Simulation summary

| compound | space group | functional | remark | net magnetic moment [μB/atom] |
|---|---|---|---|---|
| WB2S4 | P-6m2 | r²SCAN+rVV10 | - | 0.00 |
| CoUC | P4_2/mmc | r²SCAN | - | 0.36 |
| Os2As2TeSe | P2_1 | r²SCAN+rVV10 | - | 0.00 |
| Ba2(PO4)I | I4/mcm | r²SCAN+rVV10 | - | 0.00 |
| In3Ga4O13As | R-3 | r²SCAN+rVV10 | - | 0.00 |
| SnCdCu2Te3Se | Cm | r²SCANh | - | 0.00 |
| Ti3Bi2Nd2O12 | Aea2 | HSE | 4f moments left out | 0.00 |
| KLiMnAs2O6 | P21 | r²SCAN+U | - | 0.00 |